Computed values

| formula | symmetry | case | method | calculated least direct gap [eV] |
|---|---|---|---|---|
| CsInTe2 | C2/c | on the r2SCAN+rVV10 structure | CAM-B3LYP | 4.77 |